| crystal | space group | system | theory | remark | result |
|---|---|---|---|---|---|
| diamond cubic Si | Fd-3m | interstitial Sc atom (Sc(i)), charge +2, spin 1/2, about C3v symmetry, nucleus: Si with 4 Si at 2.36 Å, 4.53 Å from the atom with the most spin, mean of 3 alike | r²SCAN on HSE06 geometries | - | Voronoi spin population of the atom 0.006 electrons |
| monoclinic ZrO2 | - | H-F pair (H(i)–F(i)), minimum-energy configuration at every charge state | HSE06 | the supercell may bias an open shell's anisotropy; not checked against measurements | rate of change of the formation energy with equibiaxial tensile strain in (001), charge +1, Fermi level at the top of the valence band -43 meV/%; strain coefficient of the formation energy for uniaxial stress along [100], tension positive, charge state q = +1, EF = VBM 43 meV/% |